First-principles data

Q: What does PET-OMAD-S (machine-learned potential) give for the (11-20) facet of hexagonal ordered HfSb0.25As0.25P0.5 [No. 187] (thickness t = 9.3 Å)?
A: The surface energy is 1.73 J/m².

Q: What does PET-OMAD-S (machine-learned potential) give for the (100) facet of tetragonal TaGeSb [No. 129] (thickness t = 7.4 Å)?
A: The surface energy is 1.63 J/m².

Q: What does vdW-DF-cx give for the (100) facet of tetragonal LaIr2In2 [No. 139] (thickness t = 6.4 Å) (remark: doubtful: it includes the strain energy of another functional's geometry)?
A: The surface energy is 1.49 J/m².

Q: What does DFT-PBEsol give for the (010) surface of ScO2 [C2/m] (6.7 Å film)?
A: The surface energy is 1.43 J/m².

Q: What does GAM give for the (010) facet of monoclinic Mg4CuIn [No. 15] (thickness t = 12.4 Å) (remark: doubtful: it includes the strain energy of another functional's geometry)?
A: The surface energy is 0.73 J/m².

Task: estimate the DFT-PBEsol result for the (010) facet of monoclinic La6GeTe5 [No. 12] (thickness t = 20.2 Å).
Answer: surface energy 0.73 J/m²

Q: What does DFT (r2SCAN) give for the (110) facet of tetragonal ordered Hf1.5Zr0.5Rh [No. 123] (thickness t = 6.9 Å)?
A: The surface energy is 1.73 J/m².

Q: What does rev-vdW-DF2 give for the (11-20) facet of trigonal TlCdSbBr6 [No. 149] (thickness t = 10.7 Å) (remark: doubtful: it includes the strain energy of another functional's geometry)?
A: The surface energy is 0.23 J/m².

Q: What does DFT (r2SCAN) give for the (10-10) facet of rhombohedral ZnPbF6 [No. 148] (thickness t = 7.6 Å)?
A: The surface energy is 0.70 J/m².

Task: estimate the MEAM (force field) result for the (0001) facet of hexagonal PdCu3 [No. 194] (thickness t = 8.4 Å).
Answer: surface energy 1.31 J/m²

Q: What does DFT (r2SCAN) give for the (100) surface of Mn2ZrGe2 [I4/mmm] (7.5 Å film)?
A: The surface energy is 1.73 J/m².

Task: estimate the r2SCAN+SOC result for the (010) facet of orthorhombic TlI3 [No. 62] (thickness t = 12.4 Å) (remark: doubtful: it includes the strain energy of another functional's geometry).
Answer: surface energy 0.07 J/m²

Q: What does optB86b-vdW give for the (100) surface of Co3Si [I4/mmm] (7.1 Å film) (remark: doubtful: it includes the strain energy of another functional's geometry)?
A: The surface energy is 2.82 J/m².

Q: What does MACE-MPA-0 (machine-learned potential) give for the (0001) surface of Au2Bi3 [P63/mmc] (20.0 Å film)?
A: The surface energy is 0.29 J/m².

Task: estimate the DFT-PBEsol result for the (110) facet of tetragonal Fe4Pd4Ni [No. 139] (thickness t = 11.4 Å).
Answer: surface energy 2.37 J/m²

Q: What does DFT (LDA) give for the (110) facet of tetragonal ordered CuS0.5Te0.5 [No. 122] (thickness t = 3.9 Å)?
A: The surface energy is 0.57 J/m².

Task: estimate the hybrid DFT (HSE06) result for the (010) surface of Fe5Ni [C2/m] (7.3 Å film) (remark: not the ground state; doubtful: it includes the strain energy of another functional's geometry).
Answer: surface energy 0.84 J/m²

Task: estimate the PET-OMat-S (machine-learned potential) result for the (010) facet of orthorhombic MnSbSe2Br [No. 62] (thickness t = 7.9 Å) (remark: not the ground state).
Answer: surface energy 0.22 J/m²

Q: What does DFT (r2SCAN) give for the (110) facet of tetragonal ordered Hf0.5Zr2.5Ru2 [No. 123] (thickness t = 9.1 Å)?
A: The surface energy is 2.02 J/m².

Task: estimate the DFT (r2SCAN) result for the (001) facet of orthorhombic CuSn2 [No. 62] (thickness t = 11.7 Å).
Answer: surface energy 0.41 J/m²

Q: What does PET-MAD-S 1.6 (machine-learned potential) give for the (010) facet of monoclinic CaPtSi [No. 14] (thickness t = 8.6 Å)?
A: The surface energy is 1.08 J/m².

Task: estimate the DFT-PBEsol result for the (100) surface of UOS [P4/nmm] (3.7 Å film).
Answer: surface energy 0.61 J/m²

Q: What does DFT (r2SCAN) give for the (010) facet of monoclinic Au3InAl [No. 11] (thickness t = 4.3 Å)?
A: The surface energy is 0.82 J/m².

Task: estimate the DFT-PBEsol result for the (110) facet of tetragonal TiV4Pt5 [No. 123] (thickness t = 5.7 Å).
Answer: surface energy 2.81 J/m²